DFT results

crystal & symmetry & system & method & remark & result \\
\hline
rock salt Al0.67Sc0.33N with In on 12.5% of the cation sites & - & stress-free, one quasi-random Al26Sc16In6N48 cell & DFT (PBEsol) & not checked against measurements & lattice constant a 4.295 Å \\
α-Al$_{2}$O$_{3}$ & R$\bar{3}$c, #167 & vacancy–N defect pair (V$_{Al}$–N$_{O}$), in its lowest form at each charge & DD-r2SCAN & the supercell may bias an open shell's anisotropy; not checked against measurements & lowest principal value of the elastic dipole (positive if it expands the crystal) (charge -3, Fermi level at the valence band top) 1.9 eV; middle principal value of the elastic dipole (positive if it expands the crystal) (charge -3, Fermi level at the valence band top) 21.2 eV; highest principal value of the elastic dipole (positive if it expands the crystal) (charge -3, Fermi level at the valence band top) 23.1 eV \\
amorphous In-Ga-Zn-O (In:Ga:Zn = 2:1:3) & - & Zn atom (bonded to 5 O; 3.11 Å from the defect) at an O vacancy (charge +2; the missing O was bonded to 2 In and 2 Zn; nearest metals Zn at 2.5 Å, Zn at 2.5 Å, In at 2.5 Å, In at 3.0 Å and Zn at 3.1 Å) & LAK on r2SCAN geometries & such values missed their lab check; a learned potential made the glass & quadrupole coupling C_Q of ⁶⁷Zn 15.0 MHz \\
adsorbed N$_{2}$ on Sc–Si-terminated ScSi(010) (lattice constants ordered c < a < b) & - & - & detailed balance with unit sticking on optB88-vdW//rev-vdW-DF2 & the same calculation in rev-vdW-DF2 missed its lab check on binding energies & log10 of the desorption rate constant in s⁻¹ (200 °C) 7.6; log10 of the desorption rate constant in s⁻¹ (300 °C) 9.0; log10 of the desorption rate constant in s⁻¹ (400 °C) 10.0 \\